First-principles data

triclinic Cu2HgSiS2TeSe [P1], (001) in-plane biaxial strain of -3% | DFT-r2SCAN | effective mass of electrons 0.13 m_0
tetragonal Sr3Zr2O7 [I4/mmm] | DFT-HSE06 | calculated smallest direct gap 5.072 eV
orthorhombic Ti2PdAgGa4 [Amm2] | DFT-r2SCAN | E_f -0.3 eV per atom
monoclinic WInOBr4 [C2/m], (100) in-plane biaxial strain of -3% | r²SCAN+rVV10 | near-Fermi-level density of states (DOS, window half-width ≈ 0.2 eV) 0.785 states/eV per atom